{"compound": "the product complex of the gas-phase reaction Ta(N(CH3)2)5 + SiH3OH → Ta(N(CH3)2)4(OSiH3) + HN(CH3)2", "system": "singlet; second reactant: a molecular model of a lone silanol, in its smallest model; surface modeled: silica", "method": "ωB97M-V//ωB97X-D3(BJ)", "remark": "not checked against measurements", "enthalpy at 298 K relative to the separated reactants [kJ/mol]": -141.7}
{"compound": "bare rutile SnO2(110)", "system": "ordered monolayer of the thiol C11H24OS (R-SH → RS* + H*, R = 11-hydroxyundecyl, H* on a surface anion), 4.66 molecules per nm², 2 per cell", "method": "rev-vdW-DF2", "remark": "this kind of calculation missed its lab check; sensitive to the slab's thickness; such tilts were far too large", "mean tilt of the tails from the surface normal [degrees]": 31.5}